Simulation summary

| formula | symmetry | method | result |
|---|---|---|---|
| TaSbO4 | Pna21 | r²SCAN | total magnetic moment per atom 0.0 Bohr magnetons per atom |
| triclinic Pb7GdTh8SeCl47 | P1, triclinic | r2SCAN+rVV10 | bulk modulus B 26 GPa |